Relaxed structures from a DFT study of interstitial Li at the 90° Shockley partial in C (Fd-3m)

They can include metastable forms and reference structures, such as a clean host or a free molecule. Learned potentials proposed many of the starting structures, and made any amorphous part.

The defect in the dipole's cell (C576Li, charge +3), relaxed in r2SCAN:
577
Lattice="12.3639 -12.4029 0.0097 13.8274 12.4029 -0.0127 0 0 10.0687" pbc="T T T"
C 12.92 -10.566 0.015
C 14.335 -10.038 0.017
C 9.909 -8.519 0.011
C 14.274 -8.491 0.011
C 11.36 -7.993 0.011
C 15.7 -7.962 0.008
C 6.921 -6.456 0.011
C 11.337 -6.437 0.008
C 15.686 -6.434 0.007
C 12.795 -5.927 0.009
C 12.815 -4.378 0.008
C 17.145 -4.409 0.006
C 14.279 -3.876 0.006
C 18.594 -3.926 0.017
C 5.403 -3.848 0.003
C 9.895 -3.843 0.005
C 18.631 -2.395 0.027
C 9.959 -2.286 0.007
C 14.347 -2.331 0.005
C 2.364 -1.815 0.015
C 11.473 -1.792 0.007
C 15.813 -1.842 -0.001
C 2.195 -0.245 0.031
C 11.627 -0.242 0.017
C 0.708 0.263 0.015
C 4.98 0.316 0.047
C 13.109 0.259 0.004
C 13.251 1.808 0.005
C 22.374 1.764 0.004
C 4.832 1.893 0.007
C 8.998 1.929 0.017
C 14.736 2.314 0.002
C 19.276 2.294 0.042
C 23.811 2.331 0.003
C 10.431 2.375 0.006
C 19.268 3.841 0.015
C 10.488 3.902 0.004
C 14.815 3.863 0.003
C 11.934 4.393 0.003
C 16.299 4.368 0.003
C 20.762 4.362 0.005
C 7.638 5.947 -0.003
C 11.958 5.928 0.002
C 16.319 5.927 0.002
C 9.081 6.435 0.01
C 13.403 6.439 0
C 17.789 6.446 0.004
C 9.078 7.945 0.023
C 13.386 7.984 -0.002
C 17.769 8.012 -0.002
C 10.506 8.459 -0.004
C 14.825 8.505 -0.002
C 14.758 10.055 -0.003
C 11.862 10.54 -0.012
C 20.084 -1.943 0.116
C 8.775 0.446 0.174
C 20.458 -0.481 0.437
C 7.273 0.457 0.843
C 21.915 -0.454 1.089
C 6.946 1.944 1.139
C 7.662 -3.814 1.234
C 7.675 -2.232 1.203
C 9.261 -1.741 1.25
C 18.069 -0.335 1.247
C 15.275 0.24 1.249
C 24.744 0.245 1.248
C 8.327 2.474 1.248
C 5.481 4.458 1.23
C 10.747 -10.585 1.269
C 12.175 -10.052 1.272
C 12.104 -8.502 1.269
C 16.423 -8.469 1.261
C 9.148 -8.024 1.27
C 13.542 -7.983 1.269
C 9.128 -6.446 1.265
C 13.521 -6.437 1.267
C 17.84 -6.439 1.254
C 19.285 -5.957 1.264
C 6.179 -5.936 1.271
C 10.6 -5.926 1.268
C 14.968 -5.927 1.265
C 19.291 -4.457 1.276
C 10.616 -4.363 1.266
C 14.988 -4.39 1.265
C 6.171 -4.345 1.259
C 20.724 -3.973 1.313
C 12.099 -3.862 1.267
C 16.44 -3.896 1.264
C 16.497 -2.359 1.262
C 3.131 -2.319 1.274
C 12.168 -2.312 1.268
C 22.127 -1.953 1.262
C 17.948 -1.888 1.271
C 4.592 -1.761 1.282
C 13.655 -1.81 1.264
C 13.788 -0.261 1.259
C 4.435 -0.199 1.343
C 9.515 -0.189 1.312
C 2.892 0.291 1.304
C 10.971 0.28 1.284
C 19.922 1.719 1.344
C 11.102 1.833 1.269
C 15.435 1.788 1.259
C 2.71 1.856 1.269
C 21.544 2.226 1.27
C 12.564 2.328 1.266
C 16.959 2.287 1.265
C 4.101 2.402 1.259
C 17.027 3.845 1.262
C 21.495 3.826 1.261
C 12.638 3.874 1.262
C 8.347 3.96 1.258
C 18.525 4.348 1.278
C 9.786 4.424 1.262
C 14.102 4.379 1.261
C 9.801 5.936 1.267
C 14.127 5.928 1.26
C 18.533 5.93 1.265
C 11.239 6.438 1.261
C 15.587 6.442 1.26
C 11.227 7.966 1.26
C 15.568 7.998 1.258
C 12.653 8.491 1.257
C 17.023 8.528 1.258
C 12.593 10.035 1.251
C 14.007 10.566 1.254
C 13.855 12.139 1.253
C 20.724 -2.479 1.354
C 19.569 0.148 1.496
C 7.37 -0.158 2.317
C 22.496 0.198 2.443
C 6.206 2.469 2.435
C 12.922 -10.566 2.531
C 14.337 -10.036 2.534
C 9.904 -8.525 2.526
C 14.274 -8.492 2.528
C 11.358 -7.996 2.527
C 15.699 -7.969 2.524
C 6.918 -6.461 2.527
C 11.336 -6.439 2.525
C 15.684 -6.441 2.523
C 8.39 -5.923 2.521
C 12.795 -5.928 2.525
C 17.122 -5.939 2.517
C 12.816 -4.378 2.524
C 17.135 -4.428 2.523
C 8.395 -4.338 2.511
C 18.575 -3.964 2.527
C 14.28 -3.875 2.523
C 5.434 -3.818 2.523
C 9.889 -3.837 2.525
C 18.593 -2.479 2.539
C 22.83 -2.407 2.527
C 9.942 -2.277 2.53
C 14.349 -2.33 2.521
C 5.393 -2.219 2.514
C 2.356 -1.817 2.528
C 11.467 -1.788 2.532
C 15.812 -1.836 2.518
C 7.021 -1.699 2.451
C 15.937 -0.284 2.506
C 24.04 -0.293 2.48
C 2.189 -0.245 2.537
C 11.62 -0.241 2.547
C 17.396 0.189 2.483
C 0.713 0.263 2.522
C 13.112 0.26 2.533
C 17.654 1.741 2.536
C 13.254 1.809 2.524
C 22.338 1.763 2.502
C 4.807 1.942 2.526
C 8.966 1.878 2.517
C 14.742 2.313 2.521
C 23.798 2.321 2.51
C 10.415 2.352 2.525
C 10.479 3.892 2.521
C 14.818 3.863 2.519
C 6.201 3.966 2.473
C 11.931 4.387 2.521
C 16.303 4.368 2.521
C 20.755 4.351 2.526
C 7.633 4.453 2.508
C 11.955 5.925 2.519
C 16.322 5.93 2.518
C 7.639 5.953 2.52
C 9.083 6.435 2.53
C 13.401 6.437 2.518
C 17.796 6.452 2.521
C 9.08 7.94 2.545
C 13.384 7.983 2.515
C 17.78 8.029 2.515
C 10.504 8.465 2.524
C 14.823 8.503 2.515
C 14.755 10.053 2.512
C 11.855 10.544 2.507
C 19.976 -1.95 2.648
C 8.822 0.317 2.554
C 19.249 2.239 2.586
C 19.262 3.82 2.552
C 5.029 0.445 2.697
C 19.646 -0.463 2.952
C 6.52 0.452 3.376
C 18.14 -0.449 3.617
C 21.947 -0.319 3.736
C 6.849 1.933 3.671
C 10.738 -10.587 3.781
C 12.171 -10.055 3.787
C 12.102 -8.504 3.786
C 16.421 -8.464 3.788
C 9.156 -8.009 3.786
C 13.54 -7.985 3.786
C 9.134 -6.441 3.781
C 13.52 -6.439 3.784
C 17.842 -6.439 3.774
C 6.178 -5.939 3.786
C 10.603 -5.923 3.783
C 14.965 -5.93 3.782
C 19.285 -5.95 3.787
C 10.619 -4.363 3.782
C 14.986 -4.395 3.782
C 19.291 -4.447 3.796
C 6.17 -4.349 3.779
C 20.727 -3.96 3.818
C 12.101 -3.862 3.783
C 16.433 -3.905 3.78
C 7.657 -3.815 3.769
C 16.487 -2.379 3.78
C 3.122 -2.328 3.781
C 12.173 -2.312 3.784
C 7.666 -2.229 3.751
C 17.92 -1.933 3.769
C 22.094 -1.896 3.777
C 4.561 -1.762 3.778
C 13.66 -1.809 3.781
C 9.223 -1.742 3.809
C 13.799 -0.26 3.783
C 4.287 -0.191 3.84
C 15.284 0.242 3.771
C 24.735 0.245 3.752
C 2.842 0.285 3.807
C 10.921 0.287 3.819
C 11.093 1.833 3.788
C 15.44 1.79 3.78
C 2.706 1.86 3.786
C 12.562 2.326 3.782
C 16.959 2.289 3.779
C 21.584 2.293 3.79
C 4.101 2.418 3.786
C 8.291 2.393 3.759
C 17.026 3.845 3.78
C 8.33 3.923 3.767
C 12.638 3.873 3.779
C 21.523 3.851 3.781
C 9.777 4.406 3.778
C 14.103 4.378 3.778
C 18.523 4.351 3.793
C 5.484 4.455 3.751
C 9.795 5.926 3.783
C 14.127 5.927 3.776
C 18.531 5.93 3.781
C 11.238 6.431 3.778
C 15.587 6.44 3.777
C 11.226 7.959 3.776
C 15.566 7.995 3.773
C 12.652 8.49 3.773
C 17.019 8.523 3.773
C 12.594 10.037 3.768
C 14.009 10.566 3.769
C 13.859 12.139 3.758
C 20.718 -2.454 3.852
C 9.37 -0.194 3.858
C 20.127 1.726 3.857
C 20.498 0.178 3.989
C 6.428 -0.178 4.83
C 12.92 -10.566 5.049
C 9.908 -8.521 5.045
C 14.274 -8.491 5.046
C 11.36 -7.993 5.045
C 15.7 -7.962 5.043
C 6.919 -6.461 5.045
C 11.336 -6.437 5.043
C 15.686 -6.434 5.041
C 8.392 -5.927 5.037
C 12.795 -5.926 5.043
C 17.128 -5.929 5.035
C 12.816 -4.377 5.042
C 17.145 -4.409 5.04
C 8.4 -4.348 5.027
C 14.282 -3.874 5.04
C 5.403 -3.848 5.038
C 9.894 -3.844 5.039
C 22.827 -2.42 5.032
C 5.344 -2.291 5.028
C 9.959 -2.287 5.042
C 14.352 -2.327 5.039
C 2.364 -1.815 5.049
C 11.474 -1.792 5.041
C 15.823 -1.834 5.032
C 6.799 -1.725 4.963
C 15.99 -0.289 5.003
C 24.088 -0.286 5.01
C 17.546 0.194 4.963
C 22.642 0.19 4.976
C 0.708 0.263 5.049
C 13.112 0.258 5.038
C 17.696 1.741 5.011
C 13.254 1.808 5.039
C 22.368 1.763 5.038
C 4.832 1.893 5.041
C 14.743 2.313 5.036
C 23.808 2.329 5.037
C 6.207 2.45 4.968
C 10.43 2.375 5.041
C 19.266 3.818 5.049
C 10.488 3.902 5.039
C 14.818 3.862 5.037
C 6.197 3.956 5.001
C 7.632 4.444 5.023
C 11.934 4.393 5.037
C 16.302 4.365 5.038
C 20.755 4.352 5.039
C 7.638 5.947 5.032
C 11.958 5.928 5.036
C 16.32 5.925 5.036
C 9.081 6.435 5.044
C 13.403 6.439 5.035
C 17.79 6.444 5.038
C 13.385 7.984 5.032
C 17.77 8.012 5.032
C 10.504 8.461 5.03
C 14.825 8.505 5.032
C 14.758 10.055 5.031
C 11.858 10.542 5.022
C 14.335 -10.038 5.051
C 18.593 -3.926 5.051
C 18.63 -2.397 5.06
C 20.074 -1.935 5.147
C 2.195 -0.245 5.065
C 11.628 -0.242 5.051
C 4.98 0.316 5.081
C 8.998 1.929 5.051
C 19.256 2.232 5.066
C 9.077 7.945 5.057
C 8.775 0.446 5.208
C 20.405 -0.454 5.438
C 7.273 0.457 5.878
C 21.902 -0.447 6.119
C 7.674 -2.232 6.237
C 6.945 1.944 6.174
C 10.748 -10.585 6.301
C 12.175 -10.052 6.305
C 12.104 -8.502 6.303
C 16.423 -8.469 6.295
C 9.147 -8.025 6.303
C 13.542 -7.983 6.303
C 9.127 -6.447 6.298
C 13.522 -6.437 6.301
C 17.84 -6.439 6.289
C 19.285 -5.957 6.298
C 6.179 -5.937 6.303
C 10.6 -5.927 6.301
C 14.968 -5.926 6.299
C 19.291 -4.457 6.309
C 10.616 -4.363 6.3
C 14.989 -4.389 6.298
C 6.171 -4.346 6.293
C 20.723 -3.97 6.345
C 12.099 -3.862 6.301
C 16.441 -3.894 6.297
C 7.662 -3.814 6.268
C 16.502 -2.355 6.294
C 3.131 -2.319 6.309
C 12.169 -2.311 6.301
C 17.953 -1.882 6.301
C 22.119 -1.945 6.292
C 4.592 -1.762 6.317
C 13.657 -1.809 6.297
C 9.261 -1.741 6.284
C 13.794 -0.261 6.289
C 18.095 -0.32 6.263
C 9.515 -0.189 6.346
C 15.289 0.241 6.273
C 24.744 0.245 6.278
C 2.892 0.291 6.338
C 10.971 0.28 6.318
C 11.102 1.833 6.302
C 15.446 1.787 6.288
C 2.71 1.856 6.303
C 21.539 2.221 6.3
C 12.564 2.327 6.299
C 16.976 2.279 6.289
C 4.101 2.402 6.293
C 8.327 2.474 6.283
C 17.032 3.839 6.294
C 21.493 3.822 6.294
C 12.638 3.874 6.296
C 8.347 3.96 6.292
C 18.528 4.343 6.306
C 9.786 4.424 6.296
C 14.103 4.379 6.295
C 5.481 4.458 6.265
C 9.801 5.936 6.301
C 14.128 5.928 6.293
C 18.534 5.928 6.297
C 11.239 6.438 6.295
C 15.588 6.441 6.293
C 11.226 7.967 6.293
C 15.568 7.997 6.292
C 12.652 8.491 6.29
C 17.023 8.527 6.292
C 12.593 10.035 6.283
C 14.007 10.566 6.287
C 13.855 12.14 6.285
C 20.72 -2.474 6.38
C 4.435 -0.199 6.377
C 19.905 1.701 6.362
C 19.552 0.159 6.494
C 7.37 -0.158 7.351
C 8.395 -4.338 7.545
C 5.393 -2.219 7.549
C 15.812 -1.836 7.549
C 7.021 -1.699 7.485
C 15.935 -0.284 7.533
C 24.046 -0.292 7.51
C 17.393 0.187 7.5
C 22.511 0.198 7.467
C 22.348 1.764 7.529
C 14.742 2.312 7.55
C 23.803 2.322 7.541
C 6.206 2.469 7.47
C 6.201 3.966 7.507
C 7.633 4.454 7.543
C 13.384 7.983 7.549
C 17.78 8.029 7.548
C 14.823 8.503 7.549
C 14.755 10.053 7.546
C 11.856 10.545 7.538
C 12.923 -10.566 7.564
C 14.337 -10.036 7.568
C 9.906 -8.524 7.559
C 14.274 -8.492 7.562
C 11.359 -7.995 7.56
C 15.7 -7.969 7.558
C 6.919 -6.46 7.56
C 11.336 -6.439 7.559
C 15.684 -6.441 7.557
C 8.391 -5.923 7.554
C 12.795 -5.927 7.559
C 17.122 -5.939 7.551
C 12.816 -4.378 7.558
C 17.135 -4.427 7.556
C 18.576 -3.964 7.56
C 14.28 -3.875 7.557
C 5.434 -3.818 7.557
C 9.889 -3.837 7.559
C 18.594 -2.48 7.567
C 22.83 -2.407 7.557
C 9.942 -2.277 7.564
C 14.349 -2.33 7.554
C 2.356 -1.817 7.562
C 11.467 -1.788 7.565
C 2.189 -0.245 7.571
C 11.621 -0.241 7.579
C 0.713 0.263 7.555
C 8.822 0.317 7.588
C 13.113 0.26 7.563
C 17.653 1.741 7.572
C 13.255 1.808 7.555
C 4.807 1.942 7.56
C 8.966 1.878 7.551
C 19.255 2.245 7.606
C 10.415 2.352 7.558
C 19.263 3.823 7.581
C 10.479 3.892 7.555
C 14.818 3.863 7.552
C 11.931 4.387 7.554
C 16.303 4.368 7.552
C 20.757 4.353 7.557
C 11.955 5.925 7.553
C 16.323 5.929 7.551
C 7.639 5.953 7.554
C 9.083 6.435 7.564
C 13.402 6.437 7.552
C 17.796 6.452 7.553
C 9.08 7.941 7.577
C 10.504 8.465 7.556
C 19.98 -1.952 7.676
C 5.029 0.445 7.732
C 19.679 -0.467 7.948
C 6.52 0.452 8.41
C 18.099 -0.47 8.629
C 6.849 1.933 8.705
C 10.74 -10.587 8.815
C 12.172 -10.054 8.821
C 12.102 -8.504 8.82
C 16.421 -8.464 8.822
C 9.161 -8.005 8.82
C 13.541 -7.985 8.821
C 9.136 -6.439 8.815
C 13.52 -6.439 8.818
C 17.842 -6.438 8.808
C 6.179 -5.937 8.819
C 10.604 -5.922 8.817
C 14.965 -5.93 8.816
C 19.285 -5.949 8.821
C 10.619 -4.362 8.816
C 14.984 -4.397 8.816
C 19.292 -4.446 8.829
C 6.17 -4.349 8.813
C 12.101 -3.862 8.817
C 16.431 -3.907 8.814
C 7.658 -3.815 8.803
C 16.481 -2.383 8.813
C 3.121 -2.328 8.815
C 12.172 -2.313 8.818
C 7.667 -2.229 8.785
C 17.916 -1.941 8.799
C 22.103 -1.902 8.809
C 4.561 -1.762 8.813
C 13.658 -1.81 8.814
C 9.223 -1.742 8.843
C 13.793 -0.26 8.814
C 21.979 -0.326 8.763
C 15.271 0.242 8.799
C 24.74 0.245 8.785
C 2.842 0.286 8.841
C 11.093 1.833 8.821
C 15.429 1.792 8.81
C 2.706 1.86 8.82
C 12.562 2.326 8.815
C 16.943 2.295 8.808
C 21.604 2.303 8.817
C 4.101 2.418 8.82
C 8.291 2.393 8.793
C 17.022 3.85 8.813
C 8.33 3.923 8.801
C 12.637 3.873 8.813
C 21.531 3.859 8.813
C 9.777 4.406 8.812
C 14.103 4.378 8.811
C 18.521 4.356 8.822
C 5.484 4.455 8.786
C 9.796 5.927 8.817
C 14.127 5.927 8.81
C 18.531 5.933 8.814
C 11.238 6.431 8.811
C 15.587 6.44 8.81
C 11.227 7.959 8.809
C 15.566 7.995 8.807
C 12.653 8.489 8.807
C 17.019 8.523 8.807
C 12.595 10.037 8.801
C 14.01 10.566 8.803
C 13.861 12.14 8.792
C 20.729 -3.96 8.851
C 20.723 -2.454 8.883
C 4.287 -0.191 8.874
C 9.37 -0.194 8.891
C 10.921 0.287 8.852
C 20.163 1.764 8.856
C 20.569 0.161 8.97
Li 19.102 0.551 9.825
C 6.428 -0.178 9.864
C 6.799 -1.725 9.997
C 15.953 -0.297 10.043
C 24.096 -0.287 10.046
C 17.436 0.174 10.022
C 22.656 0.189 10.013
C 6.207 2.45 10.002
C 6.197 3.956 10.035
C 8.394 -5.924 10.072
C 17.128 -5.929 10.07
C 8.4 -4.346 10.061
C 22.832 -2.424 10.067
C 5.344 -2.291 10.062
C 17.634 1.762 10.054
C 7.632 4.444 10.057
